Computed values

* Cs2Rb2KCuSb2 in R-3m, rhombohedral: DFT-PBEsol (remark: doubtful) static ε_r 16
* enstatite (magnesium metasilicate), +3% shear deformation between [010] and [001]: DFT-PBEsol static ε_r 7 [lab value: unstrained MgSiO3 (enstatite, Pbca): static permittivity = 8.23 (natural mineral)]